DFT results

We ran RPBE//rev-vdW-DF2 on the elementary step HCOOH* → CHOH* + O* on CH2CHCH2-covered Rh(211) with 2.8 preadsorbed CH2CHCH2 per nm² (1.07 nm² cell) (remark: the barrier may be too high, as the path starts above the reactants' lowest state; the layer rearranges into a higher form than its reference, and a lower one may exist) and found that its energy of the transition state relative to the gas-phase reactant is 1.92 eV and its energy of the transition state less that on the clean surface, both relative to the gas is 1.15 eV.

When the reaction SiH3N(CH3)2* → N(CH3)2* + SiH3* on Si-terminated IrSi(011) (axes b < a < c) precovered with 19.1 Ir per nm² (1.57 nm² cell) is calculated with r²SCAN+rVV10//rev-vdW-DF2 (remark: the same calculation in rev-vdW-DF2 missed its lab check on clean surfaces' barriers; only an estimate, as no saddle converged; a reactant or product has no intact minimum; further bonds break past the saddle), the energy of the transition state relative to the gas-phase reactant is -1.81 eV.

We ran optB88-vdW//rev-vdW-DF2 on SiH3CH3* → SiH2CH3* + H* on Si-terminated PtSi(011) (b < a < c) with 5.1 F nm⁻² preadsorbed (1.58 nm² cell) (remark: the same calculation in rev-vdW-DF2 missed its lab check on clean surfaces' barriers; any barrier to entering the layer is left out) and found that its energy of the transition state relative to the gas-phase reactant is -0.04 eV.

When the reaction Cu(iPr-amd)* → Cu* + iPr-amd* on Al-terminated θ-CuAl2(001) precovered with 2.7 CH3CH(CH2)CH3 per nm² (1.83 nm² cell, iPr-amd: N,N'-diisopropylacetamidinate) is calculated with RPBE//rev-vdW-DF2 (remark: the surface itself rearranges; counts from the reactant's rearranged layer; the search may have missed a lower arrangement of the layer), the energy of the transition state relative to the gas-phase reactant is -0.81 eV and the energy of the transition state less that on the clean surface, both relative to the gas is 1.28 eV.

When the reaction CH3OH* → CH3O* + H* on Ir(211) precovered with 1.6 (Cp) per nm² (1.82 nm² cell) is calculated with RPBE//rev-vdW-DF2 (remark: any barrier to entering the layer is left out), the energy of the transition state relative to the gas-phase reactant is 0.42 eV.

When the reaction MoCp(CO)2(NO)* → Mo(cyclo[CCHCHCHCH])(CO)2(NO)* + H* on Mo(321) precovered with 1.8 (Cp) per nm² (1.67 nm² cell) is calculated with optB88-vdW//rev-vdW-DF2 (remark: the same calculation in rev-vdW-DF2 missed its lab check on clean surfaces' barriers), the energy of the transition state relative to the gas-phase reactant is -4.35 eV and the energy of the transition state less that on the clean surface, both relative to the gas is 0.39 eV.

When the surface reaction SiHCl3_ad → SiCl3_ad + H_ad on Si-terminated Mo3Si(110) in the presence of 11.8 coadsorbed N per nm² (1.35 nm² cell) is calculated with r²SCAN+rVV10//rev-vdW-DF2 (remark: the same calculation in rev-vdW-DF2 missed its lab check on clean surfaces' barriers; the layer has a lower arrangement that the search missed; the surface itself rearranges; counts from the reactant's rearranged layer; may include a further rebuilding of the surface), the energy of the transition state relative to the gas-phase reactant is 0.03 eV.

We ran optB88-vdW//rev-vdW-DF2 on Si2H6(ads) → SiH3SiH2(ads) + H(ads) on MoSi2(112) (tetragonal, Si termination, I precoverage 5.6 nm⁻²) (1.24 nm² cell) (remark: the same calculation in rev-vdW-DF2 missed its lab check on clean surfaces' barriers; the barrier may be far too high, as the path may not begin at the reactant's lowest pose; the surface itself rearranges; the layer rearranges into a higher form than its reference, and a lower one may exist; the search may have missed a lower arrangement of the layer) and found that its energy of the transition state relative to the gas-phase reactant is 0.49 eV and its energy of the transition state less that on the clean surface, both relative to the gas is 0.46 eV.

When the reaction Co(CH2CHCH2)(CO)3* → Co(CH2CHCH2)(CO)2* + CO* on Co/Si-terminated CoSi(100) precovered with 6.4 Cl per nm² (1.56 nm² cell) is calculated with r²SCAN+rVV10//rev-vdW-DF2 (remark: the same calculation in rev-vdW-DF2 missed its lab check on clean surfaces' barriers; the barrier may be too high, as the path starts above the reactants' lowest state; the saddle has no imaginary mode on a rigid slab; the surface itself rearranges; the energy of spin polarization is rev-vdW-DF2's; the layer rearranges into a higher form than its reference, and a lower one may exist; the slab's lower magnetic state isn't used), the energy of the transition state relative to the gas-phase reactant is 0.22 eV.

We ran r²SCAN+rVV10//rev-vdW-DF2 on the reaction Ni(dmap)2* → Ni(CH3N(CH3)CHCH(CH3)O)(dmap)* + H* on Ni/Si-terminated NiSi(111) precovered with 2.6 N(CH3)2 per nm² (1.54 nm² cell, dmap: 1-dimethylamino-2-propoxide) (remark: the same calculation in rev-vdW-DF2 missed its lab check on clean surfaces' barriers; the layer rearranges into a higher form than its reference, and a lower one may exist; any barrier to entering the layer is left out) and found that its energy of the transition state relative to the gas-phase reactant is -0.65 eV.

When the reaction N2H4* → NH2NH* + H* on Ru(0001) precovered with 2.9 PF3 per nm² (1.02 nm² cell) is calculated with rev-vdW-DF2 (remark: this method missed its lab check on clean surfaces' barriers; any barrier to entering the layer is left out), the energy of the transition state relative to the gas-phase reactant is -1.03 eV.

We ran RPBE//rev-vdW-DF2 on Ta(CH3)3Cl2* → Ta(CH3)2Cl2* + CH3* on Al3Ta(110) with Al termination and a CH3 precoverage of 7.2 per nm² (1.4 nm² cell) (remark: the layer has a lower arrangement that the search missed; the barrier may be too high, as the path starts above the reactants' lowest state; the layer rearranges into a higher form than its reference, and a lower one may exist; a lower path may have been missed; only an estimate, as no saddle converged; DFT didn't follow the whole path) and found that its energy of the transition state relative to the gas-phase reactant is 2.07 eV.

We ran optB88-vdW//rev-vdW-DF2 on the fragmentation of adsorbed Ti(CH3)Cl3 into adsorbed Ti(CH3)Cl2 and one chlorine adatom on the Si-terminated (111) face of C54 TiSi2 precovered with iodine at an areal density of 5.9 atoms/nm² (1.36 nm² cell) (remark: the same calculation in rev-vdW-DF2 missed its lab check on clean surfaces' barriers; the layer has a lower arrangement that the search missed; any barrier to entering the layer is left out) and found that its energy of the transition state relative to the gas-phase reactant is -0.24 eV.

We ran RPBE//rev-vdW-DF2 on the reaction NiCp(NO)* → Ni(NO)* + (Cp)* on Al/Ni-terminated NiAl(110) precovered with 10.7 H per nm² (0.94 nm² cell) (remark: the barrier may be too high, as the path starts above the reactants' lowest state; the saddle has no imaginary mode on a rigid slab; the layer rearranges into a higher form than its reference, and a lower one may exist) and found that its energy of the transition state relative to the gas-phase reactant is 3.23 eV.

When SiH3N(CH3)2(ads) → N(CH3)2(ads) + SiH3(ads) on NbSi2(10-12) (Si termination, F precoverage 16.3 nm⁻²) (1.53 nm² cell) is calculated with r²SCAN+rVV10//rev-vdW-DF2 (remark: the same calculation in rev-vdW-DF2 missed its lab check on clean surfaces' barriers; the layer has a lower arrangement that the search missed; a structure isn't fully relaxed; the surface itself rearranges; the layer rearranges into a higher form than its reference, and a lower one may exist; may include a further rebuilding of the surface; the barrier may be too low, as DFT didn't follow the whole path), the energy of the transition state relative to the gas-phase reactant is 1.53 eV.

When the reaction Ti(CH3)Cl3* → Ti(CH2)Cl3* + H* on Al-terminated Al3Ti(110) precovered with 5.7 C2H5 per nm² (1.4 nm² cell) is calculated with RPBE//rev-vdW-DF2 (remark: the layer rearranges into a higher form than its reference, and a lower one may exist; a lower path may have been missed), the energy of the transition state relative to the gas-phase reactant is 3.61 eV.

When the surface reaction Si(CH3)3(OC(CH3)(CHC(CH3)(O)))(ads) → Si(CH3)2(OC(CH3)(CHC(CH3)(O)))(ads) + CH3(ads) on Co(0001) is calculated with RPBE//rev-vdW-DF2 (remark: DFT didn't follow the whole path), the energy of the transition state relative to the gas-phase reactant is 2.36 eV.

We ran r²SCAN+rVV10//rev-vdW-DF2 on the reaction SiH3N(CH3)2* → N(CH3)2* + SiH3* on Ru/Si-terminated CsCl-type RuSi(110) precovered with 16.5 Ru per nm² (0.97 nm² cell) (remark: the same calculation in rev-vdW-DF2 missed its lab check on clean surfaces' barriers; the program warned about an electronic state; the path may rise further; only an estimate, as no saddle converged; a reactant or product has no intact minimum; further bonds break past the saddle) and found that its energy of the transition state relative to the gas-phase reactant is -1.12 eV.

When the surface reaction AlI(a) → Al(a) + I(a) over Al/Co-terminated CoAl(110) precovered by O at 6.6 per nm² (0.91 nm² cell) is calculated with rev-vdW-DF2 (remark: this method missed its lab check on clean surfaces' barriers; any barrier to entering the layer is left out), the energy of the transition state relative to the gas-phase reactant is -2.98 eV.

We ran optB88-vdW//rev-vdW-DF2 on the reaction SiH3N(CH3)2* → SiH2N(CH3)2* + H* on Si-terminated NiSi2(111) precovered with 1.7 PF3 per nm² (1.15 nm² cell) (remark: the same calculation in rev-vdW-DF2 missed its lab check on clean surfaces' barriers; the barrier may be too high, as the path starts above the reactants' lowest state; the saddle has no imaginary mode on a rigid slab; any barrier to entering the layer is left out) and found that its energy of the transition state relative to the gas-phase reactant is -0.81 eV.

We ran r²SCAN+rVV10//rev-vdW-DF2 on Ta(CH3)3Cl2(ads) → Ta(CH3)2Cl2(ads) + CH3(ads) on TaSi2(10-12) (Si termination, Ta precoverage 17.7 nm⁻²) (1.53 nm² cell) (remark: the same calculation in rev-vdW-DF2 missed its lab check on clean surfaces' barriers; the layer has a lower arrangement that the search missed; the surface itself rearranges; the saddle is mainly another motion than the bond's breaking) and found that its energy of the transition state relative to the gas-phase reactant is -5.39 eV and its energy of the transition state less that on the clean surface, both relative to the gas is -4.45 eV.

We ran optB88-vdW//rev-vdW-DF2 on the reaction AlH3(N(CH3)3)* → AlH3* + N(CH3)3* on Al/Ir-terminated IrAl(110) precovered with 6.8 Cl per nm² (1.02 nm² cell) (remark: the same calculation in rev-vdW-DF2 missed its lab check on clean surfaces' barriers; any barrier to entering the layer is left out) and found that its energy of the transition state relative to the gas-phase reactant is -2.33 eV.

We ran r²SCAN+rVV10//rev-vdW-DF2 on the reaction SiH4* → SiH3* + H* on Si-terminated CoSi2(111) precovered with 3.4 acac per nm² (1.49 nm² cell, acac: acetylacetonate) (remark: the same calculation in rev-vdW-DF2 missed its lab check on clean surfaces' barriers; the layer has a lower arrangement that the search missed; the surface itself rearranges; counts from the reactant's rearranged layer; the top may be too high, as its layer is in a higher form than the reactant's) and found that its energy of the transition state relative to the gas-phase reactant is 2.01 eV.

We ran RPBE//rev-vdW-DF2 on *BH2F → *BH2 + *F over Pt(111) (remark: only an estimate, as no saddle converged; a reactant or product has no intact minimum) and found that its energy of the transition state relative to the gas-phase reactant is 0.22 eV.